First-principles data

In_C in 4H-carborundum (4H polytype, hexagonal (h) C site, charge -1, no free-carrier scattering, 1e20 defects/cm³, averaged over directions) was studied in HSE06 (partly with r2SCAN force constants) + T-matrix and Boltzmann transport (remark: the same calculation in r2SCAN missed its lab check on dopants that give free carriers; the defect's scattering is probably a little low; from a small supercell, whose images affect the defect strongly), where its k_L (T = 200 K) equals 206 W/(m K), its k_L (T = 400 K) equals 114 W/(m K) and its k_L (T = 600 K) equals 83.8 W/(m K).

V_O in ZnInGaO4 (IGZO) (R3m) (ordered model, (1 Zn + 3 In)-coordinated O site, charge +2, no free-carrier scattering, 1e20 defects/cm³, averaged over directions) was studied in r2SCAN + T-matrix and Boltzmann transport (remark: this method missed its lab check on dopants that give free carriers; the defect's scattering is probably a little low; the real, disordered material conducts heat much less well; a lower structure may have been missed; this charge state may not be the stable one), where its k_L (T = 200 K) equals 31.8 W/(m K), its k_L (T = 400 K) equals 14.7 W/(m K) and its k_L (T = 600 K) equals 9.71 W/(m K).

Within PBEsol (partly with r2SCAN force constants) + T-matrix and Boltzmann transport, As_i in BN (boron nitride) (F-43m) (charge -1, no free-carrier scattering, 1e20 defects/cm³) (remark: the same calculation in r2SCAN missed its lab check on dopants that give free carriers; the defect's scattering is probably a little low; from a small supercell, whose images affect the defect strongly) is found to have a k_L (T = 200 K) of 400 W/(m K), a k_L (T = 400 K) of 223 W/(m K) and a k_L (T = 600 K) of 195 W/(m K).

Within HSE06 (partly with r2SCAN force constants) + T-matrix and Boltzmann transport, Ge_Ga in alpha-gallium sesquioxide (R-3c) (charge +1, no free-carrier scattering, 1e20 defects/cm³, averaged over directions) (remark: the same calculation in r2SCAN missed its lab check on dopants that give free carriers; the defect's scattering is probably a little low) is found to have a k_L (T = 200 K) of 24.3 W/(m K), a k_L (T = 400 K) of 10.4 W/(m K) and a k_L (T = 600 K) of 6.84 W/(m K).

Within r2SCAN + T-matrix and Boltzmann transport, Mn_Ge in zinc-blende Ge0.5Si0.5 (ordered model, neutral, 3 unpaired electrons, 1e20 defects/cm³) (remark: this method missed its lab check; leaves out scattering by the defect's spin or reorientation; rough, as its electronic state depends on the k-points; the real, disordered material conducts heat much less well) is found to have a k_L (T = 200 K) of 36.1 W/(m K), a k_L (T = 400 K) of 24.3 W/(m K) and a k_L (T = 600 K) of 19.4 W/(m K).

Si on B's site in cubic BAs (F-43m) (charge +1, no free-carrier scattering, 1e20 defects/cm³) was studied in PBEsol (partly with r2SCAN force constants) + T-matrix and Boltzmann transport (remark: the same calculation in r2SCAN missed its lab check on dopants that give free carriers), where its k_L (T = 200 K) equals 379 W/(m K), its k_L (T = 400 K) equals 229 W/(m K) and its k_L (T = 600 K) equals 166 W/(m K).

In_Al in alpha-aluminum(III) oxide (R-3c) (charge -2, In relaxed off the site, no free-carrier scattering, 1e20 defects/cm³, averaged over directions) was studied in PBEsol (partly with r2SCAN force constants) + T-matrix and Boltzmann transport (remark: the same calculation in r2SCAN missed its lab check on dopants that give free carriers; the defect's scattering is probably a little low; may not be converged in the phonon mesh), where its k_L (T = 200 K) equals 36.2 W/(m K), its k_L (T = 400 K) equals 18.2 W/(m K) and its k_L (T = 600 K) equals 12.8 W/(m K).

Within PBEsol (partly with r2SCAN force constants) + T-matrix and Boltzmann transport, interstitial N in C (Fd-3m) (neutral, 1 unpaired electron, 1e20 defects/cm³) (remark: the same calculation in r2SCAN missed its lab check; leaves out scattering by the defect's spin or reorientation; from a small supercell, whose images affect the defect strongly) is found to have a k_L (T = 200 K) of 1780 W/(m K), a k_L (T = 400 K) of 632 W/(m K) and a k_L (T = 600 K) of 489 W/(m K).

Interstitial Si in zinc-blende GaAs (F-43m) (charge +2, no free-carrier scattering, 1e20 defects/cm³) was studied in r2SCAN + T-matrix and Boltzmann transport (remark: this method missed its lab check on dopants that give free carriers; the defect's scattering is probably a little low), where its k_L (T = 200 K) equals 39.8 W/(m K), its k_L (T = 400 K) equals 21.3 W/(m K) and its k_L (T = 600 K) equals 14.6 W/(m K).

Li_i in wurtzite aluminium nitride (charge +1, no free-carrier scattering, 1e20 defects/cm³, averaged over directions) was studied in PBEsol (partly with r2SCAN force constants) + T-matrix and Boltzmann transport (remark: the same calculation in r2SCAN missed its lab check on dopants that give free carriers; the defect's scattering is probably a little low), where its k_L (T = 200 K) equals 379 W/(m K), its k_L (T = 400 K) equals 154 W/(m K) and its k_L (T = 600 K) equals 99.5 W/(m K).

Au_Mg in MgO (magnesium monoxide) (Fm-3m) (charge +1, 2 unpaired electrons, no free-carrier scattering, 1e20 defects/cm³) was studied in r2SCAN + T-matrix and Boltzmann transport (remark: this method missed its lab check on dopants that give free carriers; the defect's scattering is probably a little low; leaves out scattering by the defect's spin or reorientation), where its k_L (T = 200 K) equals 49.9 W/(m K), its k_L (T = 400 K) equals 29.0 W/(m K) and its k_L (T = 600 K) equals 19.6 W/(m K).